{"formula": "SrInAl", "sg": "No. 12", "xc": "r²SCAN", "magnitude of CQ(In) [MHz]": 65.2, "highest pure quadrupole resonance frequency of indium [MHz]": 10.8, "Al-site Vzz [×10²¹ V/m²]": -0.83, "Al-site field-gradient asymmetry parameter": 0.38, "magnitude of CQ(Al) [MHz]": 2.94, "highest pure quadrupole resonance frequency of aluminum [MHz]": 0.858}
{"formula": "Rb4CaF6", "sg": "No. 167", "xc": "r2SCAN shifted to the HSE06 gap", "refractive index in the long-wavelength limit": 1.43, "electronic dielectric constant": 2.05, "refractive index at 589 nm": 1.44, "optical anisotropy Δn in the long-wavelength limit": 0.004, "double refraction for 589 nm light": 0.004, "Abbe number (νd)": 97}
{"formula": "Cu2HgMnS4", "sg": "No. 121", "xc": "HSE", "calculated bandgap [eV]": 0.0}
{"formula": "Bi4MnSe7", "sg": "No. 12", "xc": "r2SCAN+rVV10", "Curie–Weiss temperature [K]": -80}
{"formula": "K2LiVO4", "sg": "Cmc21", "xc": "r²SCAN", "mh* along a [m_0]": 2.0, "mh* along c [m_0]": 5.4, "mh* along b [m_0]": 16}
{"formula": "NbV2Mo6", "sg": "P-1", "xc": "r²SCAN", "unscreened Drude plasma energy [eV]": 6.88, "minimum unscreened ħω_p over polarizations [eV]": 6.39, "energy of the lowest plasmon mode [eV]": 11.09, "plasmonic quality factor −ε1/ε2 at 633 nm": 0.11, "solar absorptance of an opaque sample [%]": 33, "daylight transmittance of a 10 nm film [%]": 15}
{"formula": "ordered Cs0.375Rb0.625H", "sg": "No. 166", "xc": "r2SCAN+rVV10", "electron effective mass mn* (density of states) [m_0]": 0.50, "effective conduction band density of states (300 K) [per cm³]": 8.9e+18, "spacing of the two lowest CBs [eV]": 0.33, "hole mass [m_0]": 0.94, "hole DOS mass mdh [m_0]": 0.88, "effective density of states at the valence band edge at 300 K [per cm³]": 2.1e+19}
{"formula": "TiPdCuAu", "sg": "No. 119", "xc": "r²SCAN", "C11 [GPa]": 223, "C12 [GPa]": 154, "C13 [GPa]": 139, "C33 [GPa]": 231, "C44 [GPa]": 83.0, "C66 [GPa]": 23.2}